Simulation summary

At the PBEsol on HSE06 geometries level, Ni on Si's site in diamond cubic Si in Fd-3m (charge -2, spin 1, about C3v symmetry, nucleus: Ni with 4 Si at 2.25 to 2.26 Å, part of the defect and with the most spin) (remark: transition-metal guests' couplings missed their lab check; much of the isotropic part may be the PAW potential's error; the orbital term is left out, and may be large) shows an isotropic component of the nickel-61 hyperfine tensor of 3.46 MHz.